Calculated properties

LDA predicts that a neutral Ga-on-Al antisite (site 2 of 3) in GaAlN2 in Cm, monoclinic (36-atom cell, from the pure elements) (remark: doubtful: it includes the strain energy of another functional's geometry) has a formation energy of 1.88 eV.
RPBE gives Zn3Pb in Pm-3m, cubic a Debye temperature from elastic wave velocities of 155.9 K.